First-principles data

* an O vacancy in amorphous In-Ga oxide (In:Ga = 1:5), 180-atom sample no. 1: HSE06 + transition-state theory with r²SCAN prefactors (remark: a learned potential made the glass; not checked against measurements) activation energy for defect diffusion (charge +2, 100–400 °C) 1.58 eV, base-10 logarithm of the diffusivity prefactor D_0 in cm²/s in the +2 charge state, 100–400 °C -1.8
* beta-Si3N4, P_Si-O_N complex, charge +1, spin 1/2, on the N site with 3 Si at a mean 1.73 Å, about Cs symmetry, nucleus: Si with 4 N at 1.70 to 1.78 Å, 2.89 Å from the atom with the most spin, mean of 2 alike: HSE (remark: this charge is never the stable one) spin density integrated over the atom's Voronoi cell 0.002 electrons, d-orbital spin population in the atom's PAW sphere 0.001 electrons